monoclinic Sc3Au2Al4 (C2/m) | SevenNet-0 (machine-learned potential) | minimum optical phonon frequency ω_min at the Γ point (imaginary modes negative): -44.74 cm⁻¹
tetragonal V3Ru2 (P4/mmm), +2% biaxial strain in the (110) plane, other dimensions held | WC | electronic density of states near the Fermi level (within about 0.2 eV): 1.238 states/eV per atom
monoclinic Tl2SrZn2S4 (C2/m) | GW (G₀W₀@PBE) | calculated energy gap: 2.76 eV
monoclinic CaSeF6 (C2/m) | r2SCAN | enthalpy of formation: -2.62 eV atom⁻¹
rhombohedral Y3AlTe6 (R-3), at 4 GPa | evGW@r2SCAN | calculated smallest valence-to-conduction band gap at the same k-point: 1.899 eV
Cd4SSe2Te (Amm2), at 8 GPa | PBEsol (remark: doubtful: the gap is so narrow that the bands may be inverted) | effective mass of electrons: 0.08 m_0
trigonal PbCd2Te3 (P3m1) | PET-OMAD-S (machine-learned potential) (remark: without LO-TO splitting) | highest-frequency Γ mode without LO–TO splitting: 151 cm⁻¹
monoclinic ruthenium(VIII) oxide (C2/c), -3% biaxial strain in the (100) plane, other dimensions held | r2SCAN+D3(BJ) | ⟨dNN⟩: 1.688 Å | shortest center-to-vertex distance in the Ru coordination polyhedron: 1.687 Å | largest Ru–ligand distance in the first coordination shell: 1.688 Å
A15 V3Ge | PBEsol+DMFT | largest local d moment surviving at long times in the paramagnet: 0.301 Bohr magnetons | max. instantaneous d moment: 1.889 Bohr magnetons | quasiparticle mass enhancement factor m*/mb: 1.322
orthorhombic Ca2ScBiSn2O9 (Cmmm) | r2SCAN | enthalpy of formation: -2.35 eV atom⁻¹
SrHOBr (P63mc) | PBEsol | static dielectric constant κ: 7.0
ZrIr2SiGe (I4mm), on the lattice of ZrNi2SiGe | TM | electronic density of states near the Fermi level (within about 0.4 eV): 0.320 states/eV per atom
NaClF (I4/mmm) | HSE06 | calculated energy gap: 3.64 eV
monoclinic Rb4NiMn2O6 (C2/m) | r2SCAN | largest local spin magnetic moment μ_spin: 3.590 Bohr magnetons
orthorhombic Rb2CdPb (Cmcm), on the lattice of Cs2CdPb | PBEsol | B0: 8 GPa
YZnSn (P63/mmc) | r2SCAN | enthalpy of formation: -0.70 eV atom⁻¹
trigonal tellurium (P3121), +5.4% shear strain between [11-20] and [1-100] | WC | energy difference ΔE with respect to the unstrained lattice: 6.181 meV atom⁻¹ | tangential stress: 1.141 GPa
rhombohedral Sr2SiGeH12 (R-3m) | DD-RSH-CAM | calculated energy gap: 2.64 eV
monoclinic IrSnTe4 (P2/m) | r2SCAN+D3(BJ) | enthalpy of formation: -0.27 eV atom⁻¹
Na2PdF3Cl (Amm2) | SevenNet-0 (machine-learned potential) (remark: without LO-TO splitting) | highest-frequency Γ mode without LO–TO splitting: 471 cm⁻¹
orthorhombic Sn2BiSbSe5 (Cmc21) | r2SCAN | cell length a: 4.112 Å | cell parameter along the b axis: 18.07 Å | lattice parameter c: 14.74 Å | D_calc: 5.839 g cm⁻³ | ⟨dNN⟩: 2.800 Å
ScGe2SbTe5 (P3m1), at 2 GPa | LDA | hole effective mass (harmonic mean over directions): 0.110 m_0
cubic SrCaFeH6 (F-43m) | HSE06 | volume: 10.4 Å^3/atom
rhombohedral Ge5Se3Te2 (R-3m) | MACE-MPA-0 (machine-learned potential) | enthalpy of formation: -0.17 eV atom⁻¹
Pt4S3SeTe4 (P3m1) | rev-vdW-DF2 | volume: 22.0 Å^3/atom
PdNb2S6 (C2/m), -1.2% biaxial strain in the (010) plane | r2SCAN+D3(BJ) | volume: 18.9 Å^3/atom
trigonal Nb3Ru3Ge2Si (P31m) | PET-OMat-S (machine-learned potential) (remark: without LO-TO splitting) | highest-frequency Γ mode without LO–TO splitting: 411 cm⁻¹
monoclinic MgSc2Se2Te2 (C2) | PBEsol | effective mass of electrons: 1.32 m_0
Ta5Mn2 (C2/m) | MACE-MPA-0 (machine-learned potential) | volume: 16.0 Å^3/atom
trigonal LaSnTe3 (P-31m) | MACE-MPA-0+D3(BJ) (machine-learned potential) | minimum optical phonon frequency ω_min at the Γ point (imaginary modes negative): 26.16 cm⁻¹
orthorhombic RhCo3Ni2 (Amm2) | LDA | magnetization M: 1.15 μ_B/atom
low cristobalite (silicon dioxide), +3% shear strain between [001] and [110] | HSE06+BSE | binding energy Eb of the lowest-energy direct exciton: 1.366 eV | refractive index at λ = 589 nm from the Bethe–Salpeter equation: 1.566; vs experimental value: unstrained SiO2 (low (α) cristobalite, P41212): refractive index 1.48 (at 589 nm, mean index); unstrained SiO2 (α-quartz, P3121): exciton binding energy 0.6 eV (single crystal, approximate, absorption edge minus first exciton peak)